When the product complex of the gas-phase reaction Ti(N(CH3)2)4 + SiH3NHSiH3 → Ti(N(SiH3)2)(N(CH3)2)3 + HN(CH3)2 (singlet; second reactant: a molecular model of an imide bridge; surface modeled: silicon nitride) is calculated with r2SCAN-D4//ωB97X-D3(BJ) (remark: not checked against measurements), the enthalpy relative to the separated reactants at 298 K is -56.5 kJ mol⁻¹. When gaseous NHCl (name: chlorohydridonitrogen) is calculated with binary-encounter-Bethe (BEB) theory on G0W0 levels//ωB97X-D3(BJ) (remark: not checked against measurements), the electron-impact TICS at 100 eV is 5.41 Å², the electron-impact TICS at 200 eV is 4.32 Å², the electron-impact TICS at 500 eV is 2.53 Å² and the electron-impact TICS at 1000 eV is 1.53 Å². We ran r²SCAN on Nb at the coincidence interface of Ru(0001) with β-Si3N4(0001) (substituting on the most compressed Ru site, one solute atom per 1.58 nm², matched at 25:3 surface cells, rotated by 30°, Si3N4 strained by 2.6% and 2.6%) (remark: not checked against measurements; an idealized interface, with no sites tried inside the Si3N4) and found that its segregation energy relative to a substitutional site in bulk Ru (negative = favorable segregation) is -0.60 eV. We ran PBEsol on an isolated Ti atom adsorbed at the B-type ledge of Hf(0001) (triangular microfacet geometry) (remark: the same calculation in r2SCAN+rVV10 missed its lab check on barriers; functionals disagree on its spin) and found that its hopping activation energy along the base of the step is 0.023 eV, its step-descent barrier by hopping, from the upper step edge is 1.196 eV and its step-edge exchange barrier for downward transport, referenced to the adatom at the upper edge is 0.183 eV. When the reaction Al(N(CH3)2)(EtCp)* → Al(EtCp)* + N(CH3)2* on Al-terminated NiAl(100) is calculated with harmonic transition-state theory on RPBE//rev-vdW-DF2 (remark: an adsorbate's ring lies on the surface, and has nearly left its metal), the decadic logarithm of the forward rate coefficient in s⁻¹ at 200 °C is 2.7, the decadic logarithm of the forward rate coefficient in s⁻¹ at 300 °C is 4.6, the decadic logarithm of the forward rate coefficient in s⁻¹ at 400 °C is 5.9 and the log10 of the reverse rate constant in s⁻¹ at 300 °C, per site at unit coverages is 4.4. When the removal of one surface atom as GeS(g) on initially bare Ge(100), with buckled dimers (p(2×2)), after adsorbing 0.8 S per nm² (1.28 nm² cell) is calculated with r2SCAN+rVV10 (remark: not checked against measurements; an upper bound), the removal energy at the easiest site found, with any ligands taken from the surface is 3.44 eV. We ran r²SCAN on N on Si's site with added H near the interface of SiO2 on Si(001) (model 2) (3.1 Å into the Si from interface 1) (remark: one site in one model; not checked against measurements) and found that its H binding energy for a Fermi level at the top of the Si valence band, measured from interstitial H lying 7.0 Å into the Si (positive means bound) is 1.84 eV, its binding energy relative to interstitial H at a depth of 7.0 Å in the Si (positive if bound) with the Fermi level at Si midgap is 2.22 eV and its H binding energy referenced to an interstitial site 7.0 Å inside the Si (Fermi energy at the CBM of Si, positive if favorable) is 2.07 eV. When the prereaction complex for the ligand exchange MoBr₄(g) + BCl₃(g) → MoBr₃Cl(g) + BBrCl₂(g) (total spin 1) is calculated with ωB97X-D3(BJ), the r_B–Br (bond formed during the reaction) is 3.44 Å and the boron-bromine bond order from Mayer analysis for the bond that the reaction forms is 0.03. We ran transition-state theory on ωB97M-V//r2SCAN+rVV10 on the ligand transfer F* + SiHCl(CH3)2 → Cl* + SiHF(CH3)2, which hands Cl to a top Cd atom (originally bonded to 7 F) on CdF₂(111) (lateral cell area of 1.50 nm²) (remark: r2SCAN+rVV10 missed its lab check on barriers) and found that its log10 of the gas-surface reaction rate per open site in s⁻¹ at 1 Torr and 150 °C, gas phase as the initial state is 2.9, its log10 of the gas-surface reaction rate per open site in s⁻¹ at 1 Torr and 250 °C, gas phase as the initial state is 2.5, its log10 of the gas-surface reaction rate per open site in s⁻¹ at 1 Torr and 350 °C, gas phase as the initial state is 2.3, its log10 of the rate constant (s⁻¹) from the adsorbed state at 150 °C is 8.8, its log10 of the rate constant (s⁻¹) from the adsorbed state at 250 °C is 9.4 and its log10 of the rate constant (s⁻¹) from the adsorbed state at 350 °C is 9.8. When H₂O* + Br* → HBr* + OH* over the Mo/Si-terminated (110) face of tetragonal MoSi₂ is calculated with harmonic transition-state theory on rev-vdW-DF2 (remark: this method missed its lab check on barriers), the base-10 logarithm of the per-site forward rate constant in s⁻¹ at 200 °C and unit coverages is 3.7, the base-10 logarithm of the per-site forward rate constant in s⁻¹ at 300 °C and unit coverages is 5.1, the base-10 logarithm of the per-site forward rate constant in s⁻¹ at 400 °C and unit coverages is 6.1 and the log10 of the reverse rate constant in s⁻¹ at 300 °C, per site at unit coverages is 12.7. We ran HSE06 on Ga_As near the Al₂O₃/In₀.₅Ga₀.₅As(001) heterointerface on the cation-terminated face (distance into In₀.₅Ga₀.₅As from interface 1 of 2.6 Å, interface 1 being the upper (001) face of In₀.₅Ga₀.₅As with cation termination, against Al₂O₃, neighbours 2 Ga + 2 In) (remark: one site in one model) and found that its integrated spin density in charge state -2 is 0.00 μ_B, its d(Ga–Ga), shortest bond of the Ga atom, q = -2 is 2.379 Å and its IAO charge of the Ga atom, charge state -2 is -0.52 e. We ran ωB97M-V//ωB97X-D3(BJ) on the gas-phase conversion of ScBr₂F to ScBrF₂ via protonolysis by HF with release of HBr (remark: this method missed its lab check on transition metals' reaction enthalpies) and found that its heat of reaction ΔH at 298 K is -20.6 kJ mol⁻¹, its molar Gibbs energy change on reaction at 100 °C and a pressure of 1 bar is -22.8 kJ mol⁻¹, its molar Gibbs energy change on reaction at 200 °C and a pressure of 1 bar is -23.6 kJ mol⁻¹, its molar Gibbs energy change on reaction at 300 °C and a pressure of 1 bar is -24.4 kJ mol⁻¹ and its molar Gibbs energy change on reaction at 400 °C and a pressure of 1 bar is -25.3 kJ mol⁻¹. We ran PBEsol on r2SCAN geometries on Li_i in amorphous HfAl₂O₅ (total charge +1, sample mean over the set of cells) (remark: not checked against measurements; a learned potential made the glass) and found that its effective migration barrier over 10 Å, measured from the lowest site is 1.84 eV. We ran r2SCAN molecular dynamics on the recoil ejection of SiHO2 from the surface of Si₀.₅Ge₀.₅(100) (2×1), H-capped on every dimer atom, with 6.5 nm⁻² of extra O added (kick along the outward normal to the group SiHO2 as a whole with ligands that it shared with its neighbours, which has 1 Si-O, 1 O-Ge and 1 O-Si bonds to the surface and whose Si lies 1.21 Å below the highest atom, 1.22 nm² cell at 0 K, one trajectory after a recoil of 16.16 eV) and found that its normal translational energy of SiHO₂ at t = 85.15 fs is 2.48 eV and its normal translational energy of SiHO₂ at t = 104.65 fs is 2.28 eV. We ran ωB97M-V//r2SCAN+rVV10 on the reaction NH3(g) + CH3* → NH2* + CH4(g) (exchange with a surface group; the molecule's H atom bonds to the surface group's C atom, and the rest of the molecule stays on the surface) at a surface Ga atom on otherwise clean GaN(101̄0) at ε∥ = +1.5% (neighbouring N capped by H, 1.35 nm² simulation cell) (remark: not checked against measurements) and found that its adsorption energy before reaction, E(adsorbed) − E(separated) is -1.61 eV, its reaction energy from separated reactants to separated products is -0.33 eV and its energy change from separated reactants to products still adsorbed on the surface is -0.24 eV. When Pd solute at the Σ7(321)[1̄11] STGB of fcc Cu (substituted for the most compressed Cu atom, one solute atom per 0.96 nm² of grain boundary) is calculated with r²SCAN (remark: this method missed its lab check), the segregation energy relative to a substitutional site in bulk Cu (negative = favorable segregation) is 0.23 eV. When HCOOH adsorbed on fluorinated β-Ga₂O₃(010) with 2.9 terminal and 8.7 bridging F per nm² (molecularly adsorbed at 0.73 per nm²) is calculated with rev-vdW-DF2//r2SCAN+rVV10 (remark: not checked against measurements; the surface is metastable, as it has a lower form), the electronic adsorption energy ΔE_ads, exothermic negative is -1.43 eV. When a C atom (in C12H29HfN3; bonded to 3 H and C; one of 6 alike) of the adsorbed product of the step O-Hf(NEt2)3* + H → O-Hf(NEt2)2(NEtCHMe)* + H2 (earlier: Hf(NEt2)4 binds at O-H and loses NEt2 as HNEt2) on (101) face of alpha-cristobalite SiO₂ carrying 4.9 hydroxyls per square nanometre as single silanols (θ = 0.61 nm⁻²) is calculated with PBEsol ΔSCF on r2SCAN+rVV10 geometries (remark: not checked against measurements; the product may have lower forms), the core-level C 1s binding-energy shift (relative to C bonded to 3 H and C in gaseous Hf(NEt2)4) is -0.07 eV. We ran HISS on Al on Si's site next to Pt on Si's site in diamond cubic Si in Fd-3m (net spin 1 μB at charge 0 and 0 μB at charge -1) (remark: the spin is unsure; such values missed their lab check) and found that its Franck–Condon energy EFC in final charge state 0, from the ground-state geometry of initial charge state -1 is 0.18 eV, its Huang–Rhys S of the final charge state 0 after a vertical transition at the geometry of charge state -1 is 12, its effective harmonic phonon energy of the q = 0 potential energy curve in the 0/-1 configuration coordinate diagram is 15 meV, its Franck–Condon energy EFC in final charge state -1, from the ground-state geometry of initial charge state 0 is 0.19 eV, its Huang–Rhys S of the final charge state -1 after a vertical transition at the geometry of charge state 0 is 12 and its effective harmonic phonon energy of the q = -1 potential energy curve in the 0/-1 configuration coordinate diagram is 16 meV. We ran HSE06 on r2SCAN geometries on an extra Ag atom in porous organosilicate dielectric (SiCOH) with 2 CH3 : 3 Si (total charge 0, sample mean over the set of cells) (remark: not checked against measurements; the glass is a bond-switching model) and found that its effective migration barrier over 10 Å, measured from the lowest site is 0.04 eV. When a Ga vacancy near the interface of Al2O3 on GaN(0001) (3.4 Å into the GaN from interface 1, the Ga face, (0001), of GaN against Al2O3) is calculated with HISS (remark: one site in one model; shallow levels aren't counted; the defect moves or rebonds away from this site; includes a wider rearrangement of the stack), the equilibrium trap charge state with the Fermi level at Ev of GaN is 4 e and the q (EF at GaN CBM) is -3 e. We ran LAK on r2SCAN geometries on an In atom (bonded to 6 O; 2.52 Å from the defect) at interstitial H (charge +1; as a hydroxyl; nearest metals Zn at 2.5 Å, In at 2.5 Å, Ga at 2.7 Å, In at 2.7 Å and In at 2.9 Å) in a-InGaZnO (In:Ga:Zn = 2:1:1) (remark: such values missed their lab check, which had only other elements; a learned potential made the glass; includes a lasting rearrangement of the glass; the sign means little, as η is near 1) and found that its ¹¹⁵In nuclear quadrupole coupling constant (C_Q) is -197 MHz. When beryllium at the aluminum position adjacent to hafnium at the aluminum position in aluminum nitride (AlN) (most stable geometry for each charge state) is calculated with r²SCAN (remark: not checked against measurements), the minimum principal component of the elastic dipole tensor, charge state -1, Fermi level at the valence band maximum (positive for expansion) is -2.2 eV, the second-largest principal value of the elastic dipole tensor Pij at q = -1 with the Fermi level at the valence band edge (positive sign for expansion) is 10.9 eV and the elastic dipole tensor, max. principal value (q = -1, EF at VBM, > 0 for expansion) is 12.3 eV. We ran PBEsol on r2SCAN geometries on an extra Pd atom in amorphous Pd80Si20 (relaxed from the largest voids, mean over sites) (remark: not checked against measurements; a learned potential made the glass; some hops end in hardly any well) and found that its solution energy at the saddle point of the lowest-barrier hop, relative to bulk Pd is 1.40 eV. When the reaction Al(C2H5)2* → Al(C2H5)* + C2H5* on Al/Cu-terminated η2-CuAl(001) (axes b < c < a) is calculated with RPBE//rev-vdW-DF2, the intrinsic activation energy of the surface step, from the adsorbed reactant is 0.31 eV. When tungsten at the hafnium position adjacent to a vacant zirconium site in ordered Hf₀.₅Zr₀.₅O₂ in No. 7 (polar orthorhombic phase, Hf and Zr in alternate (001) planes, charge -1, spin 1/2, about C1 symmetry, nucleus: Hf with 7 O at 2.01 to 2.29 Å, 4.18 Å from the atom with the most spin) is calculated with HSE06 (remark: this charge is never the stable one), the spin density integrated over the atom's Voronoi cell is 0.006 electrons, the spin-up minus spin-down p occupation in the atom's PAW sphere is 0.001 electrons and the d-projected spin magnetization within the atom's PAW sphere is 0.004 electrons. We ran LAK ΔSCF on r2SCAN geometries on an O atom (neighbours Ga at 1.88 Å (which has 5 O), In at 2.08 Å (5 O), In at 2.10 Å (6 O)) in amorphous In-Ga-Zn oxide (In:Ga:Zn = 3:2:1) (defect-free, quenched sample 8) (remark: not checked against measurements; a learned potential made the glass) and found that its core-electron binding energy shift ΔCEBE of O 1s from the O mean in the defect-free film is -0.47 eV. We ran r²SCAN on a Si vacancy near the interface of nitrided SiO₂ on the polar faces of 4H-SiC (3.2 Å into the 4H-SiC from interface 1, the Si face, (0001), of 4H-SiC against nitrided SiO2, at a site bonded to 4 C, Fermi level at the VBM of 4H-SiC, against Si) (remark: one site in one model; the defect moves or rebonds away from this site; a broken-symmetry spin state; not checked against measurements) and found that its ΔEf, charge state 0 is 6.81 eV. We ran ωB97M-V/SMD//B3LYP-D4 on the aqueous oxidation of the Si-H bond of Si-H at a corner of a ten-atom cage cut from silicon and capped with H, as on a (111) face (a cluster model of silicon) by H2O2 with F⁻ (3 further explicit waters, etchant at 1 mol/L, its parts already together, multistep oxidation) (remark: this method missed its lab check) and found that its ΔG‡ component at 25 °C from the electronic energy in vacuum is 3.1 kJ mol⁻¹, its continuum solvation component of the Gibbs free energy barrier at 25 °C is 87.9 kJ mol⁻¹, its ΔZPVE term in ΔG‡ (25 °C) is -10.3 kJ mol⁻¹, its thermal enthalpy contribution to ΔG‡ at 25 °C is 2.5 kJ mol⁻¹ and its entropy term (-TΔS) of the free energy barrier at 25 °C is 48.9 kJ mol⁻¹. When Co_i in amorphous Al₂SiO₅ (total charge +2, sample mean over the set of cells) is calculated with r²SCAN (remark: not checked against measurements; a learned potential made the glass), the effective migration barrier over 10 Å, measured from the lowest site is 2.38 eV. When the O atom (of those within 4 Å) whose 1s level changes most at an O vacancy holding one H (charge -1; with two electrons trapped on metals) in a-InGaZnO (In:Ga:Zn = 3:1:1) is calculated with LAK ΔSCF on r2SCAN geometries (remark: not checked against measurements; a learned potential made the glass; without the cell's charged background, about 0.2 eV higher per unit of positive charge; most sites may ionize in a larger cell; some sites aren't minima in HSE06; some sites include a lasting rearrangement of the glass; most sites are probably less stable than at charge +1), the O 1s ⟨ΔEb⟩ over 30 sites (zero at the mean O binding energy of the film without defects) is -0.43 eV, the O 1s BE shift vs. the defect-free film's O mean (lowest of 30 sites) is -1.53 eV, the O 1s core-level binding energy shift relative to the O average in the defect-free film (maximum over 30 sites) is 0.58 eV, the chemical shift of the O 1s binding energy with respect to its average in the defect-free film, averaged over the 3 O atoms bound to 2 In and 1 Ga is -0.02 eV, the chemical shift of the O 1s binding energy with respect to its average in the defect-free film, averaged over the 3 O atoms bound to 2 In and 1 Zn is -1.09 eV and the mean O 1s binding energy of the 4 sites bound to 3 In minus that of all O atoms in the defect-free film is -0.65 eV. When silver at the zinc position adjacent to sulfur at the oxygen position in zinc oxide (ZnO) (charge 0, spin 1/2, about C3v symmetry, nucleus: O with 4 Zn at 1.96 to 1.98 Å, 5.41 Å from the atom with the most spin, mean of 3 alike) is calculated with HSE06, the ¹⁷O principal hyperfine coupling constant (smallest in magnitude) is -3.84 MHz, the ¹⁷O HFC principal value Aii (second largest in magnitude) is -3.86 MHz, the ¹⁷O A-tensor eigenvalue of largest magnitude is -11.4 MHz and the core spin-polarisation contribution to A_iso(¹⁷O) is 2.01 MHz.